First-principles data

PET-MAD, harmonic, on a structure that the potential relaxed and DFT didn't gives Zn$_{3}$O$_{2}$Se (P2$_{1}$) a wavenumber of the lowest-lying q = 0 optical phonon computed with an ML potential (negative for an unstable mode) of 23 cm⁻¹, a highest zone-centre mode wavenumber from an ML force field neglecting LO/TO splitting of 600 cm⁻¹, a phonon ω$_{min}$ over cell-doubling q (ML potential, < 0 if imaginary) of 11 cm⁻¹, a wavenumber of the largest imaginary mode from a machine-learned force field (written as negative, 0 if absent) of 0 cm⁻¹, a maximum phonon frequency (machine-learning potential) of 611 cm⁻¹ and an average phonon frequency from a machine-learning interatomic potential of 261 cm⁻¹. PET-OMat, harmonic, on a structure that the potential relaxed and DFT didn't gives IrVO$_{3}$ (Pm) a wavenumber of the lowest-lying q = 0 optical phonon computed with an ML potential (negative for an unstable mode) of 19 cm⁻¹, a highest zone-centre mode wavenumber from an ML force field neglecting LO/TO splitting of 782 cm⁻¹, a phonon ω$_{min}$ over cell-doubling q (ML potential, < 0 if imaginary) of -49 cm⁻¹, a wavenumber of the largest imaginary mode from a machine-learned force field (written as negative, 0 if absent) of -49 cm⁻¹ and a maximum phonon frequency (machine-learning potential) of 784 cm⁻¹. PET-MAD, harmonic, on a structure that the potential relaxed and DFT didn't predicts that MgHf$_{3}$Mo (P3) has a wavenumber of the lowest-lying q = 0 optical phonon computed with an ML potential (negative for an unstable mode) of 9 cm⁻¹, a highest zone-centre mode wavenumber from an ML force field neglecting LO/TO splitting of 300 cm⁻¹, a phonon ω$_{min}$ over cell-doubling q (ML potential, < 0 if imaginary) of 4 cm⁻¹, a wavenumber of the largest imaginary mode from a machine-learned force field (written as negative, 0 if absent) of 0 cm⁻¹, a maximum phonon frequency (machine-learning potential) of 300 cm⁻¹ and an average phonon frequency from a machine-learning interatomic potential of 131 cm⁻¹. PET-MAD, harmonic, on a structure that the potential relaxed and DFT didn't predicts that Hf$_{3}$BN$_{5}$ (Pbam) has a wavenumber of the lowest-lying q = 0 optical phonon computed with an ML potential (negative for an unstable mode) of 49 cm⁻¹, a highest zone-centre mode wavenumber from an ML force field neglecting LO/TO splitting of 1101 cm⁻¹, a phonon ω$_{min}$ over cell-doubling q (ML potential, < 0 if imaginary) of 37 cm⁻¹, a wavenumber of the largest imaginary mode from a machine-learned force field (written as negative, 0 if absent) of 0 cm⁻¹, a maximum phonon frequency (machine-learning potential) of 1113 cm⁻¹ and an average phonon frequency from a machine-learning interatomic potential of 438 cm⁻¹. PET-MAD, harmonic, on a structure that the potential relaxed and DFT didn't predicts that CrSi$_{3}$ (P2$_{1}$/m) has a wavenumber of the lowest-lying q = 0 optical phonon computed with an ML potential (negative for an unstable mode) of -50 cm⁻¹, a highest zone-centre mode wavenumber from an ML force field neglecting LO/TO splitting of 527 cm⁻¹, a phonon ω$_{min}$ over cell-doubling q (ML potential, < 0 if imaginary) of -50 cm⁻¹, a wavenumber of the largest imaginary mode from a machine-learned force field (written as negative, 0 if absent) of -50 cm⁻¹ and a maximum phonon frequency (machine-learning potential) of 538 cm⁻¹. PET-MAD, harmonic, on a structure that the potential relaxed and DFT didn't predicts that InGa3O6 (C2/c) has a wavenumber of the lowest-lying q = 0 optical phonon computed with an ML potential (negative for an unstable mode) of 84 cm⁻¹, a highest zone-centre mode wavenumber from an ML force field neglecting LO/TO splitting of 742 cm⁻¹, a phonon ω$_{min}$ over cell-doubling q (ML potential, < 0 if imaginary) of 60 cm⁻¹, a wavenumber of the largest imaginary mode from a machine-learned force field (written as negative, 0 if absent) of 0 cm⁻¹, a maximum phonon frequency (machine-learning potential) of 768 cm⁻¹ and an average phonon frequency from a machine-learning interatomic potential of 374 cm⁻¹. PET-MAD, harmonic, on a structure that the potential relaxed and DFT didn't predicts that BaTa$_{3}$Zn$_{5}$ (P$\bar{6}$m2) has a wavenumber of the lowest-lying q = 0 optical phonon computed with an ML potential (negative for an unstable mode) of 7 cm⁻¹, a highest zone-centre mode wavenumber from an ML force field neglecting LO/TO splitting of 312 cm⁻¹, a phonon ω$_{min}$ over cell-doubling q (ML potential, < 0 if imaginary) of -7 cm⁻¹ and a maximum phonon frequency (machine-learning potential) of 312 cm⁻¹. PET-MAD, harmonic, on a structure that the potential relaxed and DFT didn't predicts that BiPtS$_{3}$ (P3) has a wavenumber of the lowest-lying q = 0 optical phonon computed with an ML potential (negative for an unstable mode) of 6 cm⁻¹, a highest zone-centre mode wavenumber from an ML force field neglecting LO/TO splitting of 355 cm⁻¹, a phonon ω$_{min}$ over cell-doubling q (ML potential, < 0 if imaginary) of 2 cm⁻¹, a wavenumber of the largest imaginary mode from a machine-learned force field (written as negative, 0 if absent) of 0 cm⁻¹, a maximum phonon frequency (machine-learning potential) of 362 cm⁻¹ and an average phonon frequency from a machine-learning interatomic potential of 187 cm⁻¹. PET-OMat, harmonic, on a structure that the potential relaxed and DFT didn't predicts that CoZrRuO$_{6}$ (P$\bar{3}$1c) has a wavenumber of the lowest-lying q = 0 optical phonon computed with an ML potential (negative for an unstable mode) of 111 cm⁻¹, a highest zone-centre mode wavenumber from an ML force field neglecting LO/TO splitting of 712 cm⁻¹, a phonon ω$_{min}$ over cell-doubling q (ML potential, < 0 if imaginary) of 72 cm⁻¹, a wavenumber of the largest imaginary mode from a machine-learned force field (written as negative, 0 if absent) of 0 cm⁻¹, a maximum phonon frequency (machine-learning potential) of 716 cm⁻¹ and an average phonon frequency from a machine-learning interatomic potential of 366 cm⁻¹. PET-MAD, harmonic, on a structure that the potential relaxed and DFT didn't predicts that Co$_{2}$Sn$_{2}$Ge (Pmma) has a wavenumber of the lowest-lying q = 0 optical phonon computed with an ML potential (negative for an unstable mode) of 54 cm⁻¹, a highest zone-centre mode wavenumber from an ML force field neglecting LO/TO splitting of 327 cm⁻¹, a phonon ω$_{min}$ over cell-doubling q (ML potential, < 0 if imaginary) of 24 cm⁻¹, a wavenumber of the largest imaginary mode from a machine-learned force field (written as negative, 0 if absent) of 0 cm⁻¹, a maximum phonon frequency (machine-learning potential) of 355 cm⁻¹ and an average phonon frequency from a machine-learning interatomic potential of 164 cm⁻¹. PET-OMat, harmonic, on a structure that the potential relaxed and DFT didn't predicts that Ti$_{2}$AuGa (Cmcm) has a wavenumber of the lowest-lying q = 0 optical phonon computed with an ML potential (negative for an unstable mode) of 52 cm⁻¹, a highest zone-centre mode wavenumber from an ML force field neglecting LO/TO splitting of 258 cm⁻¹, a phonon ω$_{min}$ over cell-doubling q (ML potential, < 0 if imaginary) of 47 cm⁻¹, a wavenumber of the largest imaginary mode from a machine-learned force field (written as negative, 0 if absent) of 0 cm⁻¹, a maximum phonon frequency (machine-learning potential) of 258 cm⁻¹ and an average phonon frequency from a machine-learning interatomic potential of 153 cm⁻¹. PET-OMat, harmonic, on a structure that the potential relaxed and DFT didn't gives BaNi$_{2}$HfO$_{6}$ (C2/m) a wavenumber of the lowest-lying q = 0 optical phonon computed with an ML potential (negative for an unstable mode) of 72 cm⁻¹, a highest zone-centre mode wavenumber from an ML force field neglecting LO/TO splitting of 756 cm⁻¹, a phonon ω$_{min}$ over cell-doubling q (ML potential, < 0 if imaginary) of 35 cm⁻¹, a wavenumber of the largest imaginary mode from a machine-learned force field (written as negative, 0 if absent) of 0 cm⁻¹, a maximum phonon frequency (machine-learning potential) of 805 cm⁻¹ and an average phonon frequency from a machine-learning interatomic potential of 296 cm⁻¹. PET-MAD, harmonic, on a structure that the potential relaxed and DFT didn't gives Sr$_{5}$Sn$_{2}$Ge (Ima2) a wavenumber of the lowest-lying q = 0 optical phonon computed with an ML potential (negative for an unstable mode) of 34 cm⁻¹, a highest zone-centre mode wavenumber from an ML force field neglecting LO/TO splitting of 177 cm⁻¹, a phonon ω$_{min}$ over cell-doubling q (ML potential, < 0 if imaginary) of 10 cm⁻¹, a wavenumber of the largest imaginary mode from a machine-learned force field (written as negative, 0 if absent) of 0 cm⁻¹, a maximum phonon frequency (machine-learning potential) of 177 cm⁻¹ and an average phonon frequency from a machine-learning interatomic potential of 97 cm⁻¹. PET-MAD, harmonic, on a structure that the potential relaxed and DFT didn't gives AgGaSn$_{2}$Bi$_{4}$ (Cm) a wavenumber of the lowest-lying q = 0 optical phonon computed with an ML potential (negative for an unstable mode) of 3 cm⁻¹, a highest zone-centre mode wavenumber from an ML force field neglecting LO/TO splitting of 203 cm⁻¹, a phonon ω$_{min}$ over cell-doubling q (ML potential, < 0 if imaginary) of -46 cm⁻¹, a wavenumber of the largest imaginary mode from a machine-learned force field (written as negative, 0 if absent) of -46 cm⁻¹ and a maximum phonon frequency (machine-learning potential) of 203 cm⁻¹. PET-OMat, harmonic, on a structure that the potential relaxed and DFT didn't gives Zn4HfN4 (Pbam) a wavenumber of the lowest-lying q = 0 optical phonon computed with an ML potential (negative for an unstable mode) of -46 cm⁻¹, a highest zone-centre mode wavenumber from an ML force field neglecting LO/TO splitting of 687 cm⁻¹, a phonon ω$_{min}$ over cell-doubling q (ML potential, < 0 if imaginary) of -38 cm⁻¹, a wavenumber of the largest imaginary mode from a machine-learned force field (written as negative, 0 if absent) of -46 cm⁻¹ and a maximum phonon frequency (machine-learning potential) of 687 cm⁻¹. PET-MAD, harmonic, on a structure that the potential relaxed and DFT didn't predicts that La$_{3}$ScGe$_{3}$ (R3c) has a wavenumber of the lowest-lying q = 0 optical phonon computed with an ML potential (negative for an unstable mode) of 54 cm⁻¹, a highest zone-centre mode wavenumber from an ML force field neglecting LO/TO splitting of 184 cm⁻¹, a phonon ω$_{min}$ over cell-doubling q (ML potential, < 0 if imaginary) of 38 cm⁻¹, a wavenumber of the largest imaginary mode from a machine-learned force field (written as negative, 0 if absent) of 0 cm⁻¹, a maximum phonon frequency (machine-learning potential) of 192 cm⁻¹ and an average phonon frequency from a machine-learning interatomic potential of 116 cm⁻¹. PET-MAD, harmonic, on a structure that the potential relaxed and DFT didn't predicts that NiZrSnO6 (P321) has a wavenumber of the lowest-lying q = 0 optical phonon computed with an ML potential (negative for an unstable mode) of 111 cm⁻¹, a highest zone-centre mode wavenumber from an ML force field neglecting LO/TO splitting of 746 cm⁻¹, a phonon ω$_{min}$ over cell-doubling q (ML potential, < 0 if imaginary) of 76 cm⁻¹, a wavenumber of the largest imaginary mode from a machine-learned force field (written as negative, 0 if absent) of 0 cm⁻¹, a maximum phonon frequency (machine-learning potential) of 756 cm⁻¹ and an average phonon frequency from a machine-learning interatomic potential of 392 cm⁻¹. PET-MAD, harmonic, on a structure that the potential relaxed and DFT didn't gives ZrTa$_{2}$Ge$_{3}$ (P2$_{1}$/c) a wavenumber of the lowest-lying q = 0 optical phonon computed with an ML potential (negative for an unstable mode) of 30 cm⁻¹, a highest zone-centre mode wavenumber from an ML force field neglecting LO/TO splitting of 285 cm⁻¹, a phonon ω$_{min}$ over cell-doubling q (ML potential, < 0 if imaginary) of 15 cm⁻¹, a wavenumber of the largest imaginary mode from a machine-learned force field (written as negative, 0 if absent) of 0 cm⁻¹, a maximum phonon frequency (machine-learning potential) of 285 cm⁻¹ and an average phonon frequency from a machine-learning interatomic potential of 161 cm⁻¹. PET-MAD, harmonic, on a structure that the potential relaxed and DFT didn't predicts that Ca2Ga(CN2)2N (Cm) has a wavenumber of the lowest-lying q = 0 optical phonon computed with an ML potential (negative for an unstable mode) of 8 cm⁻¹, a highest zone-centre mode wavenumber from an ML force field neglecting LO/TO splitting of 2095 cm⁻¹, a phonon ω$_{min}$ over cell-doubling q (ML potential, < 0 if imaginary) of 3 cm⁻¹, a wavenumber of the largest imaginary mode from a machine-learned force field (written as negative, 0 if absent) of 0 cm⁻¹, a maximum phonon frequency (machine-learning potential) of 2145 cm⁻¹ and an average phonon frequency from a machine-learning interatomic potential of 501 cm⁻¹. PET-OMat, harmonic, on a structure that the potential relaxed and DFT didn't predicts that CaMnO(SeO3) (C2) has a wavenumber of the lowest-lying q = 0 optical phonon computed with an ML potential (negative for an unstable mode) of 35 cm⁻¹, a highest zone-centre mode wavenumber from an ML force field neglecting LO/TO splitting of 801 cm⁻¹, a phonon ω$_{min}$ over cell-doubling q (ML potential, < 0 if imaginary) of 19 cm⁻¹, a wavenumber of the largest imaginary mode from a machine-learned force field (written as negative, 0 if absent) of 0 cm⁻¹, a maximum phonon frequency (machine-learning potential) of 816 cm⁻¹ and an average phonon frequency from a machine-learning interatomic potential of 307 cm⁻¹. PET-MAD, harmonic, on a structure that the potential relaxed and DFT didn't predicts that AgAsSe$_{3}$ (Cmce) has a wavenumber of the lowest-lying q = 0 optical phonon computed with an ML potential (negative for an unstable mode) of 19 cm⁻¹, a highest zone-centre mode wavenumber from an ML force field neglecting LO/TO splitting of 284 cm⁻¹, a phonon ω$_{min}$ over cell-doubling q (ML potential, < 0 if imaginary) of 13 cm⁻¹, a wavenumber of the largest imaginary mode from a machine-learned force field (written as negative, 0 if absent) of 0 cm⁻¹, a maximum phonon frequency (machine-learning potential) of 288 cm⁻¹ and an average phonon frequency from a machine-learning interatomic potential of 122 cm⁻¹. PET-MAD, harmonic, on a structure that the potential relaxed and DFT didn't gives Sc$_{3}$Ge$_{2}$ (P2$_{1}$/c) a wavenumber of the lowest-lying q = 0 optical phonon computed with an ML potential (negative for an unstable mode) of 27 cm⁻¹, a highest zone-centre mode wavenumber from an ML force field neglecting LO/TO splitting of 320 cm⁻¹, a phonon ω$_{min}$ over cell-doubling q (ML potential, < 0 if imaginary) of -47 cm⁻¹, a wavenumber of the largest imaginary mode from a machine-learned force field (written as negative, 0 if absent) of -47 cm⁻¹ and a maximum phonon frequency (machine-learning potential) of 320 cm⁻¹. PET-OMat, harmonic, on a structure that the potential relaxed and DFT didn't predicts that NiGeWO$_{6}$ (Pbcn) has a wavenumber of the lowest-lying q = 0 optical phonon computed with an ML potential (negative for an unstable mode) of 62 cm⁻¹, a highest zone-centre mode wavenumber from an ML force field neglecting LO/TO splitting of 865 cm⁻¹, a phonon ω$_{min}$ over cell-doubling q (ML potential, < 0 if imaginary) of 34 cm⁻¹, a wavenumber of the largest imaginary mode from a machine-learned force field (written as negative, 0 if absent) of 0 cm⁻¹, a maximum phonon frequency (machine-learning potential) of 870 cm⁻¹ and an average phonon frequency from a machine-learning interatomic potential of 390 cm⁻¹. PET-MAD, harmonic, on a structure that the potential relaxed and DFT didn't predicts that LaHf4Mo2 (P3) has a wavenumber of the lowest-lying q = 0 optical phonon computed with an ML potential (negative for an unstable mode) of -34 cm⁻¹, a highest zone-centre mode wavenumber from an ML force field neglecting LO/TO splitting of 302 cm⁻¹, a phonon ω$_{min}$ over cell-doubling q (ML potential, < 0 if imaginary) of -34 cm⁻¹, a wavenumber of the largest imaginary mode from a machine-learned force field (written as negative, 0 if absent) of -34 cm⁻¹ and a maximum phonon frequency (machine-learning potential) of 302 cm⁻¹. PET-OMat, harmonic, on a structure that the potential relaxed and DFT didn't predicts that AgFeO(SeO$_{3}$) (P2$_{1}$/c) has a wavenumber of the lowest-lying q = 0 optical phonon computed with an ML potential (negative for an unstable mode) of 37 cm⁻¹, a highest zone-centre mode wavenumber from an ML force field neglecting LO/TO splitting of 739 cm⁻¹, a phonon ω$_{min}$ over cell-doubling q (ML potential, < 0 if imaginary) of 21 cm⁻¹, a wavenumber of the largest imaginary mode from a machine-learned force field (written as negative, 0 if absent) of 0 cm⁻¹, a maximum phonon frequency (machine-learning potential) of 739 cm⁻¹ and an average phonon frequency from a machine-learning interatomic potential of 304 cm⁻¹. PET-OMat, harmonic, on a structure that the potential relaxed and DFT didn't predicts that Sr$_{6}$Ge (P2$_{1}$/m) has a wavenumber of the lowest-lying q = 0 optical phonon computed with an ML potential (negative for an unstable mode) of 10 cm⁻¹, a highest zone-centre mode wavenumber from an ML force field neglecting LO/TO splitting of 149 cm⁻¹, a phonon ω$_{min}$ over cell-doubling q (ML potential, < 0 if imaginary) of 5 cm⁻¹, a wavenumber of the largest imaginary mode from a machine-learned force field (written as negative, 0 if absent) of 0 cm⁻¹, a maximum phonon frequency (machine-learning potential) of 163 cm⁻¹ and an average phonon frequency from a machine-learning interatomic potential of 80 cm⁻¹. PET-MAD, harmonic, on a structure that the potential relaxed and DFT didn't gives LaAl3Te6 (C2/c) a wavenumber of the lowest-lying q = 0 optical phonon computed with an ML potential (negative for an unstable mode) of 33 cm⁻¹, a highest zone-centre mode wavenumber from an ML force field neglecting LO/TO splitting of 366 cm⁻¹, a phonon ω$_{min}$ over cell-doubling q (ML potential, < 0 if imaginary) of 20 cm⁻¹, a wavenumber of the largest imaginary mode from a machine-learned force field (written as negative, 0 if absent) of 0 cm⁻¹, a maximum phonon frequency (machine-learning potential) of 370 cm⁻¹ and an average phonon frequency from a machine-learning interatomic potential of 149 cm⁻¹. PET-MAD, harmonic, on a structure that the potential relaxed and DFT didn't predicts that BiSc$_{3}$O$_{6}$ (P2$_{1}$/c) has a wavenumber of the lowest-lying q = 0 optical phonon computed with an ML potential (negative for an unstable mode) of -14 cm⁻¹, a highest zone-centre mode wavenumber from an ML force field neglecting LO/TO splitting of 696 cm⁻¹, a phonon ω$_{min}$ over cell-doubling q (ML potential, < 0 if imaginary) of -12 cm⁻¹, a wavenumber of the largest imaginary mode from a machine-learned force field (written as negative, 0 if absent) of -14 cm⁻¹ and a maximum phonon frequency (machine-learning potential) of 713 cm⁻¹. PET-MAD, harmonic, on a structure that the potential relaxed and DFT didn't gives RuIrSn6 (P-1) a wavenumber of the lowest-lying q = 0 optical phonon computed with an ML potential (negative for an unstable mode) of 15 cm⁻¹, a highest zone-centre mode wavenumber from an ML force field neglecting LO/TO splitting of 220 cm⁻¹, a phonon ω$_{min}$ over cell-doubling q (ML potential, < 0 if imaginary) of -6 cm⁻¹ and a maximum phonon frequency (machine-learning potential) of 224 cm⁻¹. PET-OMat, harmonic, on a structure that the potential relaxed and DFT didn't gives Mn$_{3}$ZrS$_{5}$ (C2/m) a wavenumber of the lowest-lying q = 0 optical phonon computed with an ML potential (negative for an unstable mode) of 31 cm⁻¹, a highest zone-centre mode wavenumber from an ML force field neglecting LO/TO splitting of 350 cm⁻¹, a phonon ω$_{min}$ over cell-doubling q (ML potential, < 0 if imaginary) of 16 cm⁻¹, a wavenumber of the largest imaginary mode from a machine-learned force field (written as negative, 0 if absent) of 0 cm⁻¹, a maximum phonon frequency (machine-learning potential) of 351 cm⁻¹ and an average phonon frequency from a machine-learning interatomic potential of 190 cm⁻¹. PET-MAD, harmonic, on a structure that the potential relaxed and DFT didn't gives K$_{4}$BN$_{2}$Cl (P2$_{1}$/c) a wavenumber of the lowest-lying q = 0 optical phonon computed with an ML potential (negative for an unstable mode) of 33 cm⁻¹, a highest zone-centre mode wavenumber from an ML force field neglecting LO/TO splitting of 1721 cm⁻¹, a phonon ω$_{min}$ over cell-doubling q (ML potential, < 0 if imaginary) of 16 cm⁻¹, a wavenumber of the largest imaginary mode from a machine-learned force field (written as negative, 0 if absent) of 0 cm⁻¹, a maximum phonon frequency (machine-learning potential) of 1724 cm⁻¹ and an average phonon frequency from a machine-learning interatomic potential of 275 cm⁻¹. PET-OMat, harmonic, on a structure that the potential relaxed and DFT didn't gives ZrV2O5 (Cmcm) a wavenumber of the lowest-lying q = 0 optical phonon computed with an ML potential (negative for an unstable mode) of 109 cm⁻¹, a highest zone-centre mode wavenumber from an ML force field neglecting LO/TO splitting of 704 cm⁻¹, a phonon ω$_{min}$ over cell-doubling q (ML potential, < 0 if imaginary) of 62 cm⁻¹, a wavenumber of the largest imaginary mode from a machine-learned force field (written as negative, 0 if absent) of 0 cm⁻¹, a maximum phonon frequency (machine-learning potential) of 759 cm⁻¹ and an average phonon frequency from a machine-learning interatomic potential of 355 cm⁻¹.